Computed values

## ZrOs [Pm3̄m]
RPBE + Boltzmann transport with electron-phonon scattering results
remark: the same calculation in r2SCAN missed its lab check
intrinsic (phonon-limited) resistivity ρ at 295 K: 4.38 μΩ·cm
λ_mfp at 295 K, from ρλ/ρe-ph: 43.7 nm

## B1 ScS
PBEsol + Boltzmann transport with electron-phonon scattering results
remark: the same calculation in r2SCAN missed its lab check
intrinsic (phonon-limited) resistivity ρ at 295 K: 25.0 μΩ·cm
λ_mfp at 295 K, from ρλ/ρe-ph: 3.37 nm

## 1T-RhTe2 [P-3m1]
r²SCAN + Boltzmann transport with electron-phonon scattering results
remark: this method missed its lab check; without dispersion, so weakly bound layers or chains may lie too far apart
phonon-limited electrical resistivity along a at 295 K: 32.5 μΩ·cm
ρc(295 K), phonon-limited: 64.8 μΩ·cm
resistivity due to phonon scattering at T = 295 K (1/σ_avg, with σ averaged over directions): 39.0 μΩ·cm
λ_mfp at 295 K, from ρλ/ρe-ph: 3.54 nm

## CrB-type NbB, c < a < b setting
r²SCAN + Boltzmann transport with electron-phonon scattering results
remark: this method missed its lab check
phonon-limited electrical resistivity along a at 295 K: 12.4 μΩ·cm
ρph along the b axis at 295 K: 8.71 μΩ·cm
ρc(295 K), phonon-limited: 8.17 μΩ·cm
resistivity due to phonon scattering at T = 295 K (1/σ_avg, with σ averaged over directions): 9.44 μΩ·cm
λ_mfp at 295 K, from ρλ/ρe-ph: 15.2 nm

## SnP₃ [R3̄m]
r²SCAN + Boltzmann transport with electron-phonon scattering results
remark: this method missed its lab check
phonon-limited electrical resistivity along a at 295 K: 37.6 μΩ·cm
ρc(295 K), phonon-limited: 17.0 μΩ·cm
resistivity due to phonon scattering at T = 295 K (1/σ_avg, with σ averaged over directions): 26.8 μΩ·cm
λ_mfp at 295 K, from ρλ/ρe-ph: 9.85 nm

## Li [Fm-3m]
r²SCAN + Boltzmann transport results
intrinsic (phonon-limited) resistivity ρ at 295 K: 8.75 μΩ·cm
intrinsic (phonon-limited) resistivity ρ at 373 K: 11.3 μΩ·cm
intrinsic (phonon-limited) resistivity ρ at 673 K: 20.5 μΩ·cm

## AlB₂ [P6/mmm]
r²SCAN + Boltzmann transport results
remark: this method missed its lab check
phonon-limited electrical resistivity along a at 295 K: 4.08 μΩ·cm
ρc(295 K), phonon-limited: 3.44 μΩ·cm
direction-averaged phonon-limited resistivity at 295 K: 3.84 μΩ·cm

## epsilon-Cu₃Sn [Pmmn], with b the longer of the a and b axes
r²SCAN + SOC + Boltzmann transport results
remark: the same calculation in r2SCAN missed its lab check
phonon-limited electrical resistivity along a at 295 K: 5.48 μΩ·cm
ρph along the b axis at 295 K: 6.34 μΩ·cm
ρc(295 K), phonon-limited: 7.05 μΩ·cm
direction-averaged phonon-limited resistivity at 295 K: 6.22 μΩ·cm